DFT results

According to HSE06, AgCdCuGeSe$_4$ in I$\bar{4}$, no. 82 has an electron effective mass of 0.09 mₑ.
At the HLE17 level, Ba$_2$BiNbO$_6$ in C2/m, no. 12 (remark: doubtful) shows an electron effective mass of 0.67 mₑ.
At the r²SCAN level, AuBrLi$_2$ in Fm$\bar{3}$m, no. 225 shows an electron effective mass of 0.20 mₑ.
At the LDA (VWN) level, H$_6$Mg$_2$Sr in P$\bar{3}$1m, no. 162 shows an electron effective mass of 0.49 mₑ.
According to rev-vdW-DF2, AsSeI in P21/m has an electron effective mass of 0.20 mₑ.
At the r2SCAN+D3(BJ) level, BaGe$_2$O$_5$ (barium digermanate) in P$\bar{1}$, no. 2 shows an electron effective mass of 0.34 mₑ.
At the HSE06 level, AgBSe$_2$ in I$\bar{4}$2d, no. 122 shows an electron effective mass of 0.35 mₑ.
According to mBEEF, KLaO$_6$Ti$_2$ in C2/m, no. 12 (remark: doubtful) has an electron effective mass of 1.93 mₑ.
According to AM05, AlAuSe$_2$ in R$\bar{3}$m, no. 166 has an electron effective mass of 0.14 mₑ.
At the AM05 level, Ag$_2$MgS$_4$Sn in I$\bar{4}$2m, no. 121 shows an electron effective mass of 0.15 mₑ.
According to AM05, BaBiO$_6$SrTa in R3, no. 146 has an electron effective mass of 0.62 mₑ.
According to HSE06, BeO$_2$ (beryllium peroxide) in Pa$\bar{3}$, no. 205 has an electron effective mass of 1.39 mₑ.
At the PBEsol level, ordered BeCd$_{0.5}$Zn$_{0.5}$Te$_2$ in P3m1, no. 156 shows an electron effective mass of 0.37 mₑ.
According to PBEsol, BiNa$_2$Se$_2$Te$_2$Y in P2/m, no. 10 (remark: doubtful) has an electron effective mass of 0.20 mₑ.
At the PBEsol level, AcLiPb$_2$Se$_4$ in I4/mmm, no. 139 shows an electron effective mass of 0.12 mₑ.
At the r2SCAN+D3(BJ) level, BiSbO$_4$ (bismuth antimonate) in I4$_1$/a, no. 88 shows an electron effective mass of 0.73 mₑ.